First-principles data

PBEsol run on Fr2AsOCl4F in I4mm, -1.6% uniaxial strain along [001] (remark: without LO-TO splitting) finished: highest Γ-point phonon frequency = 834 cm-1